## vacuum-separated HfO₂ (101) slab containing 4 cation planes and constructed from the non-centrosymmetric orthorhombic structure (space group Pca2_1), P_s along c, 1 × (F⁻ adsorbed on the + face, F replacing O on the − face) per cell of area 36 Å²
HSE06 on r²SCAN+rVV10 geometries results
remark: not checked against measurements
surface energy γ (mean of both faces, relative to the crystal and free HF and H2O at 0 K): 0.99 J/m^2
ΔE vs. bulk m-phase (P21/c) and free HF and H₂O at 0 K: 633.3 meV per cation
polymorph energy of the bulk from which the slab was cut, measured from the monoclinic (P21/c) bulk: 72.4 meV per cation
formation energy per surface charge pair from the bare film and HF, with H₂O as byproduct (negative values are favorable): -3.624 eV
vacuum level difference between the polar faces (positive minus negative): -0.70 eV
ionisation energy minus that of the adsorbate-free film (taken from the bulk valence band edge, mean of both sides): 1.19 eV

## vacuum-separated Hf₀.₅Zr₀.₅O₂ (110) slab containing 8 cation planes and constructed from the non-centrosymmetric orthorhombic structure (space group Pca2_1), c is the polar axis, cation planes alternate between Hf and Zr, 2×1 surface unit cell, nothing adsorbed
r²SCAN+rVV10 results
remark: not checked against measurements
surface energy γ (mean of both faces): 1.96 J/m^2
energy with respect to the bulk monoclinic (P21/c) phase: 602.9 meV per cation
polymorph energy of the bulk from which the slab was cut, measured from the monoclinic (P21/c) bulk: 39.3 meV per cation
size of the vacuum-level shift from one face to the other: 0.00 eV